Calculated properties

crystal	space group	theory	result
(CO2)(TeF6)	P-1, #2	r²SCAN+rVV10	hole self-trapping energy 0.54 eV; STH level depth 1.48 eV
gadolinium gallium oxide Gd16Ga8O35	P1, #1	DFT-r2SCAN	E_f -3.17 eV atom⁻¹